H-Ge(111) surface with each top Ge atom singly terminated, etch step (*Ge)GeH(OH)2 + HCl(g) → *GeH + GeHCl(OH)2(g) (HCl breaking the last Ge-Ge back bond), 1.25 nm² cell by transition-state theory on HSE06-D3(BJ)//r2SCAN+rVV10 with a ωB97M-V cluster correction (remark: r2SCAN+rVV10 missed its lab check on barriers) → log10 of the elementary-step rate per free surface site in s⁻¹ from the gas at p = 1 Torr and T = 25 °C -20.5, log10 of the elementary-step rate per free surface site in s⁻¹ from the gas at p = 1 Torr and T = 250 °C -10.7, log10 of the elementary-step rate per free surface site in s⁻¹ from the gas at p = 1 Torr and T = 600 °C -5.4, base-10 logarithm of the first-order rate constant in s⁻¹ for reaction of the adsorbed reactant at 25 °C -15.4, base-10 logarithm of the first-order rate constant in s⁻¹ for reaction of the adsorbed reactant at 250 °C -3.6, base-10 logarithm of the first-order rate constant in s⁻¹ for reaction of the adsorbed reactant at 600 °C 2.7
SiO2(101) surface (α-cristobalite) bearing 4.9 OH/nm² as single silanols, reaction O-Sb(OEt)2* + H2O → O-Sb(OH)(OEt)* + EtOH (co-reactant's ligand exchange; following O-H* + Sb(OEt)3 → O-Sb(OEt)2* + EtOH; the grafted Sb is bonded to one O of the surface), 1.63 nm² cell by transition-state theory on HSE06-D3(BJ)//r2SCAN+rVV10 (remark: r2SCAN+rVV10 missed its lab check on barriers; the products lie above the transition state) → common logarithm of the barrier-crossing frequency per free site, in s⁻¹, from the gas at 1 Torr and 100 °C -1.6, common logarithm of the barrier-crossing frequency per free site, in s⁻¹, from the gas at 1 Torr and 200 °C -0.9, common logarithm of the barrier-crossing frequency per free site, in s⁻¹, from the gas at 1 Torr and 300 °C -0.4, common logarithm of the barrier-crossing frequency per free site, in s⁻¹, from the gas at 1 Torr and 400 °C -0.1, log₁₀ of the first-order rate constant for reaction from the adsorbed state, in s⁻¹, at 100 °C 0.0, log₁₀ of the first-order rate constant for reaction from the adsorbed state, in s⁻¹, at 200 °C 2.7
(100) silicon with a 2×1 dimer reconstruction and every dimer atom singly H-terminated, etch step H2O2(g) → H2O (near the surface, with no covalent bond to it) + O (on the site's neighbour Si and a further Si), with the surface's Si-Si parted (the first reaction of H2O2 near the Si-Si back bond of (*Si)2(*SiH)SiH; biaxially strained by -2%), 1.14 nm² cell by transition-state theory on rev-vdW-DF2//r2SCAN+rVV10 (remark: r2SCAN+rVV10 missed its lab check on barriers; another bond may react more easily) → log10 of the elementary-step rate per free surface site in s⁻¹ from the gas at p = 1 Torr and T = 25 °C -3.2, log10 of the elementary-step rate per free surface site in s⁻¹ from the gas at p = 1 Torr and T = 250 °C -0.6, log10 of the elementary-step rate per free surface site in s⁻¹ from the gas at p = 1 Torr and T = 600 °C 0.9, base-10 logarithm of the first-order rate constant in s⁻¹ for reaction of the adsorbed reactant at 25 °C 3.4, base-10 logarithm of the first-order rate constant in s⁻¹ for reaction of the adsorbed reactant at 250 °C 7.2